Task: estimate the DFT-r2SCAN result for Ra2AcBiO6 (R-3).
Answer: net spin moment 0.00 Bohr magnetons per atom

Q: What does r²SCAN+rVV10 give for Cs2LiYBi2 (P42/nmc)?
A: The net spin moment is 0.00 Bohr magnetons per atom.

Task: estimate the HSEsol result for NaCuSe (P4/nmm).
Answer: net spin moment 0.00 Bohr magnetons per atom

Q: What does DFT-r2SCAN give for Na5V3O8 (P1)?
A: The net spin moment is 0.25 Bohr magnetons per atom.

Q: What does r²SCAN+rVV10 give for Tl3BaCl5 (P4/nmm)?
A: The net spin moment is 0.00 Bohr magnetons per atom.

Q: What does DFT-r2SCAN give for Na2CdS2 (P42/nmc)?
A: The net spin moment is 0.00 Bohr magnetons per atom.

Q: What does DFT-r2SCAN give for α-B (R-3m)?
A: The net spin moment is 0.00 Bohr magnetons per atom.

Task: estimate the DFT-r2SCAN result for KNb3O6 (P-62m).
Answer: net spin moment 0.00 Bohr magnetons per atom

Q: What does DFT-r2SCAN give for NaCr3O8 (C2/m)?
A: The net spin moment is 0.00 Bohr magnetons per atom.

Q: What does r²SCAN+U give for Cs2VMoF6 (P-3m1) (remark: the magnetic order is undecided)?
A: The net spin moment is 0.50 Bohr magnetons per atom.

Q: What does r²SCAN+D4 give for SbSO2F5 (Cc)?
A: The net spin moment is 0.00 Bohr magnetons per atom.

Q: What does DFT-PBE give for Nb2RuPdSn2 (I-42d)?
A: The net spin moment is 0.00 Bohr magnetons per atom.

Task: estimate the DFT-r2SCAN result for perovskite CsCdF3.
Answer: net spin moment 0.00 Bohr magnetons per atom

Task: estimate the DFT-r2SCAN result for CsCl-type MgRh (Pm-3m).
Answer: net spin moment 0.00 Bohr magnetons per atom

Q: What does DFT-r2SCAN give for LaEuIn4 (P63/mmc)?
A: The net spin moment is 1.23 Bohr magnetons per atom.

Task: estimate the DFT-r2SCAN result for ZnGeN2 (P-42c).
Answer: net spin moment 0.00 Bohr magnetons per atom